* monoclinic Ca2HgBr6 in C2/m: rVV10 B0 19 GPa
* monoclinic YMn3Al2Ga2O12 in C2/m: SevenNet-0 (machine-learned potential) (remark: not the ground state) B0 181 GPa